First-principles data

## W(110) (clean surface), HfCl4 adsorbed on a full inhibitor layer of hexafluoroacetylacetone (enol) (bound by Hhfac → C5HO2F6* + ½ H2; 2.0 per nm²), surface cell area 1.48 nm²
rev-vdW-DF2//r²SCAN+rVV10 results
remark: not checked against measurements
molecular ΔE_ads (negative for binding): -0.48 eV

## methyl-terminated amorphous SiO2 with residual OH (2.8 Si-CH3 and 1.4 OH per nm²), a model of SiOCH, bis(ethylcyclopentadienyl)ruthenium adsorbed, surface cell area 1.45 nm²
optB88-vdW//r²SCAN+rVV10 results
remark: not checked against measurements; one patch of a glass that a learned potential made; the slab may have a lower form
molecular ΔE_ads (negative for binding): -1.10 eV

## amorphous Si3N4 surface with 4.3 NH2 nm⁻² and 4.3 NH nm⁻², Mo(CO)6 adsorbed on a full inhibitor layer of methanesulfonic acid (bound by MeSO3H + NH2* → CH3SO3* + NH3; 3.4 per nm²), less one molecule per cell,, surface cell area 1.16 nm²
optB88-vdW//r²SCAN+rVV10 results
remark: not checked against measurements; one patch of a glass that a learned potential made; the slab has a lower form
molecular ΔE_ads (negative for binding): -0.86 eV

## Ru(0001) (clean surface), (ethylcyclopentadienyl)(pyrrolyl)ruthenium adsorbed on a full inhibitor layer of aniline (bound by aniline → C6H6N* + ½ H2; 1.9 per nm²), surface cell area 1.57 nm²
rev-vdW-DF2//r²SCAN+rVV10 results
remark: not checked against measurements; the inhibitors move aside, over an unknown barrier
molecular ΔE_ads (negative for binding): -1.54 eV

## pristine TiN(100), tetrakis(dimethylamido)zirconium adsorbed, surface cell area 1.16 nm²
RPBE//r²SCAN+rVV10 results
remark: not checked against measurements
molecular ΔE_ads (negative for binding): 0.58 eV

## a-HfO2 with a surface OH coverage of 6.7 per nm², methoxo(methyl)bis(methylcyclopentadienyl)hafnium adsorbed on a full inhibitor layer of aniline (bound by aniline + OH* → C6H6N* + H2O; 4.2 per nm²), surface cell area 1.19 nm²
HSE06-D3(BJ)//r²SCAN+rVV10 results
remark: not checked against measurements; one patch of a glass that a learned potential made
molecular ΔE_ads (negative for binding): -0.86 eV

## a-Al2O3 with a surface OH coverage of 7.2 per nm², MoF6 adsorbed on a full inhibitor layer of (dimethylamino)trimethylsilane (bound by SiMe3(NMe2) + H* → SiC3H9* + C2H7N; 2.7 per nm²), less one molecule per cell,, surface cell area 1.11 nm²
rev-vdW-DF2//r²SCAN+rVV10 results
remark: not checked against measurements; one patch of a glass that a learned potential made; the slab has a lower form
molecular ΔE_ads (negative for binding): -0.71 eV

## Mo(110) (clean surface), tetrakis(dimethylamido)molybdenum adsorbed on a full inhibitor layer of acetylacetone (enol) (bound by Hacac → C5H7O2* + ½ H2; 3.3 per nm²), less one molecule per cell,, surface cell area 1.54 nm²
optB88-vdW//r²SCAN+rVV10 results
remark: not checked against measurements
molecular ΔE_ads (negative for binding): -1.13 eV

## bare Cu(111), diethyl sulfide adsorbed, 0.88 nm² cell
optB88-vdW//r²SCAN+rVV10 results
remark: not checked against measurements
molecular ΔE_ads (negative for binding): -0.98 eV